Calculated properties

Formula & Symmetry & Case & Method & Remark & Result & measured \\
\hline
YScSe$_{2}$ & R-3m, #166 & - & DFT (PBEsol) & - & unit-cell parameter a 3.918 Å; cell length c 19.24 Å; density ρ 5.684 g cm⁻³; average nearest-neighbor distance ⟨d$_{NN}$⟩ 2.743 Å & - \\
Ta$_{4}$ZrNbW$_{2}$Co$_{4}$ & Amm2, #38 & - & DFT (PBEsol) & without LO-TO splitting & top zone-centre optical mode 336 cm-1 & - \\
LaRhAl$_{4}$Si$_{2}$ & P4/mmm, #123 & - & hybrid DFT (HSE06) & - & DOS within ~0.2 eV of E$_{F}$ 0.214 states/eV per atom & - \\
wurtzite aluminum phosphide & - & -1.6% biaxial strain in the (0001) plane & DFT (r2SCAN) & - & E$_{strain}$ 6.934 meV/atom; avg. in-plane stress (+ = tension) -3.466 GPa & - \\
Ga$_{5}$As$_{3}$Se$_{3}$ & Pmm2, #25 & - & hybrid DFT (HSE06) & - & calculated VBM–CBM gap 1.5 eV & Ga2.5As1.5Se1.5 (alloy, sphalerite, F-43m): band gap 1.6 eV (conductivity and Hall vs temperature) \\
Rh$_{2}$PdAuNi$_{4}$Ge$_{4}$ & I4mm, #107 & +1.6% biaxial strain in the (001) plane & PET-OMAD-S (machine-learned potential) & - & E$_{strain}$ 5.327 meV/atom; avg. in-plane stress (+ = tension) 3.948 GPa & - \\
GaTeS & Cmcm, #63 & at 4.5 GPa & DFT (r2SCAN) & without LO-TO splitting & top zone-centre optical mode 295 cm-1 & - \\
Ti$_{2}$NiAu & P4mm, #99 & - & r2SCAN-L & doubtful: it includes the strain energy of another functional's geometry & heat of formation -0.3 eV atom⁻¹ & - \\
Cd2OSe & P3m1 & at 1 GPa & hybrid DFT (HSE06) & without LO-TO splitting & top zone-centre optical mode 421 cm-1 & - \\
Mg$_{6}$BeSe$_{3}$Te$_{4}$ & R3m, #160 & - & PET-MAD-S 1.6 (machine-learned potential) & - & C$_{44}$ 13.04 GPa; Poisson's ratio (Hill) 0.328; aggregate compressional wave velocity V$_{P}$ 4.136 km s⁻¹; polycrystalline transverse sound velocity 2.092 km s⁻¹; Θ$_{D}$ (elastic) 227.6 K & - \\
Ca$_{3}$PBr$_{3}$ & Pm-3m, #221 & -1.5% uniaxial strain along [001], other dimensions held & DFT (r2SCAN) & - & average nearest-neighbor distance ⟨d$_{NN}$⟩ 2.895 Å; min. Ca–1NN distance 2.889 Å; maximum first-shell Ca–neighbour separation r$_{max}$ 2.933 Å & - \\
SiGe & P4$_{3}$22, #95 & +1.2% uniaxial strain along [001] & PET-OMAD-S (machine-learned potential) & - & E$_{strain}$ 0.870 meV/atom; uniaxial stress σ (positive in tension) 1.086 GPa & - \\
Hg$_{4}$Se$_{3}$Te & Cm, #8 & on the lattice of Cd4Se3Te & MACE-MPA-0 (machine-learned potential) & without LO-TO splitting & top zone-centre optical mode 149 cm-1 & - \\
Au3VTe4 & P-43m & - & DFT-LDA & - & mean atomic volume 28 Å³ per atom & - \\
strontium triarsenide (SrAs$_{3}$) & C2/m, #12 & - & DFT (r2SCAN) & - & average distance from the Sr site to its 10 nearest neighbors 3.363 Å & - \\
CsCuClBr & Cmcm, #63 & - & BEEF-vdW & - & mean atomic volume 33 Å³ per atom & - \\